[r2SCAN] BaHf20Se12 (P2/m): specific surface energy of the easiest face in its most favourable termination = 0.47 J/m^2
[r2SCAN] Ni16Nb6Ge3As4 (I4/mmm, tetragonal): shear modulus μ = 81 GPa, elastic modulus (E) = 217 GPa
[r2SCAN+rVV10] TaZrS (P4/nmm, tetragonal): incompressibility = 132 GPa
[r2SCAN] MoCu2Te4 (I-43m, cubic): average volume per atom = 38 Å3/atom
[r2SCAN] Ca6Zr7TiB14O42 (R-3, rhombohedral): incompressibility = 125 GPa
[r2SCAN+rVV10] Ge4TeSe3 (R3m): net magnetic moment μ = 0.0 μB per atom
[r2SCAN] AlCoNb (Pnma, orthorhombic): average volume per atom = 14 Å3/atom
[r2SCAN+U] W4Fe2K3Cs9O24 (P-3m1, trigonal) (remark: the crystal is unstable): ΔE for O2 release = -1.28 eV per molecule
[r2SCAN] Cu23Sc6 (Fm-3m, cubic): average volume per atom = 14 Å3/atom
[a learned potential, on a structure that the potential relaxed and DFT didn't] BiAl2CaBa4 (I4/mcm, tetragonal): mean atomic volume of the structure optimised with a machine-learned potential and not with DFT = 39.88 Å3/atom, MLFF formation energy E_form of the MLFF-optimised structure without DFT re-optimisation = -0.458 eV atom⁻¹, ML-potential decomposition energy (negative if stable, structure relaxed by the potential and not by DFT) = 38 meV atom⁻¹
[r2SCAN] Ca3LaFe8As8 (C2/m), (10-1) surface: surface energy γ = 0.8 J/m^2
[r2SCAN] Ga23Ge2As12P11(11-20) surface (P3m1, trigonal): surface energy γ = 0.8 J/m^2
[r2SCAN] Hf8Cu5Pb2H2 (Cmmm), no spin: mass density = 12.03 g/cm^3, cohesive energy of the solid = 4.91 eV atom⁻¹, total density of states (TDOS) at E_F = 0.50 per eV per atom
[HSE06] (N2)(N2O4) (P42/mnm): calculated minimum direct band gap = 4.78 eV
[r2SCAN] La2Sb2O7Cl2 (C2/m, monoclinic): average volume per atom = 15 Å3/atom
[r2SCAN] ZnCuLiSiS4 (I-4, tetragonal): shear modulus μ = 31 GPa, elastic modulus (E) = 81 GPa